Computed values

According to SevenNet-l3i5 (machine-learned potential), BaIrRhSi2 (I-4m2) has a frequency of the lowest Γ-point optical mode (negative values denote imaginary frequencies) of 78.34 1/cm.

According to r2SCAN meta-GGA, Ga3Co7 (C2/m, #12) (remark: doubtful) has a frequency of the lowest Γ-point optical mode (negative values denote imaginary frequencies) of 121.3 1/cm.

According to DFT (PBEsol), AuMg2Ba (Cmcm, #63) has a frequency of the lowest Γ-point optical mode (negative values denote imaginary frequencies) of 50.24 1/cm.

According to MACE-MPA-0+D3(BJ) (machine-learned potential), ZrHfS3Se (C2/m, #12) has a frequency of the lowest Γ-point optical mode (negative values denote imaginary frequencies) of 24.57 1/cm.

According to DFT (PBEsol), ZnCd4Te5 (I-4, #82) has a frequency of the lowest Γ-point optical mode (negative values denote imaginary frequencies) of 42.62 1/cm.

At the DFT (PBEsol) level, Cs2SiH6 (P-3m1, #164) shows a frequency of the lowest Γ-point optical mode (negative values denote imaginary frequencies) of 61.69 1/cm.

According to PET-OMat-S (machine-learned potential), Al2Ga3P2Sb3 (R3m, #160) has a frequency of the lowest Γ-point optical mode (negative values denote imaginary frequencies) of 34.84 1/cm.

According to PET-OMAD-S (machine-learned potential), Cu2Ag5 (C2/m, #12) has a frequency of the lowest Γ-point optical mode (negative values denote imaginary frequencies) of 73.99 1/cm.

According to DFT (PBEsol), CuAuPt2 (R-3m, #166) has a frequency of the lowest Γ-point optical mode (negative values denote imaginary frequencies) of 48.20 1/cm.

At the PET-OMat-S (machine-learned potential) level, InRuLa3 (P6_3/mmc, #194) shows a frequency of the lowest Γ-point optical mode (negative values denote imaginary frequencies) of 28.89 1/cm.

According to DFT (PBEsol), W3V3Ge2 (R32, #155) has a frequency of the lowest Γ-point optical mode (negative values denote imaginary frequencies) of 129.0 1/cm.

According to PET-OMat-S (machine-learned potential), Ge3C (Imm2) has a frequency of the lowest Γ-point optical mode (negative values denote imaginary frequencies) of 43.19 1/cm.

According to DFT (PBEsol), Al2MgBaSi (Imm2, #44) has a frequency of the lowest Γ-point optical mode (negative values denote imaginary frequencies) of 112.6 1/cm.

At the DFT (PBEsol) level, IrBaGe (P2_13, #198) shows a frequency of the lowest Γ-point optical mode (negative values denote imaginary frequencies) of 44.77 1/cm.

According to DFT (PBEsol), Zn2Sr3Ba (P4mm, #99) has a frequency of the lowest Γ-point optical mode (negative values denote imaginary frequencies) of 32.57 1/cm.

According to DFT (PBEsol), SnZnAsSb (Cc, #9) has a frequency of the lowest Γ-point optical mode (negative values denote imaginary frequencies) of 49.28 1/cm.

At the PET-MAD-S 1.6 (machine-learned potential) level, Pt8Ge (I4/mmm, #139) shows a frequency of the lowest Γ-point optical mode (negative values denote imaginary frequencies) of 52.98 1/cm.

According to r2SCAN meta-GGA, Zn3Au3Ti (R-3, #148) (remark: doubtful) has a frequency of the lowest Γ-point optical mode (negative values denote imaginary frequencies) of 48.36 1/cm.

At the PET-OMAD-S (machine-learned potential) level, ZnTi5Sb2 (I4/mcm, #140) shows a frequency of the lowest Γ-point optical mode (negative values denote imaginary frequencies) of 73.39 1/cm.

At the DFT (PBEsol) level, GaAg2Sr2 (C2/c, #15) shows a frequency of the lowest Γ-point optical mode (negative values denote imaginary frequencies) of 61.24 1/cm.

At the PET-OMat-S (machine-learned potential) level, InGa4AsSb4 (R3m) shows a frequency of the lowest Γ-point optical mode (negative values denote imaginary frequencies) of 28.71 1/cm.

According to PET-OMat-S (machine-learned potential), PtCoFe2B2 (Fmm2, #42) has a frequency of the lowest Γ-point optical mode (negative values denote imaginary frequencies) of -89.16 1/cm.

According to DFT (PBEsol), In6Ni3Pd (P3m1, #156) has a frequency of the lowest Γ-point optical mode (negative values denote imaginary frequencies) of 60.47 1/cm.

According to MACE-MPA-0 (machine-learned potential), Ni2BaGe (R-3m, #166) has a frequency of the lowest Γ-point optical mode (negative values denote imaginary frequencies) of 32.92 1/cm.